RPBE on rescaled r²SCAN geometries run on Ru [P6_3/mmc, no. 194], cleavage through a sheet of Pd on Ru sites in the (0001) plane, Pd coverage 3.95 atoms nm⁻² or 1 per 4 primitive 1×1 cells, no net cell charge, cleavage through a 2.13 Å interlayer gap (remark: not checked against measurements) finished: Griffith work of fracture after relaxation (both fracture surfaces together) = 4.29 J/m2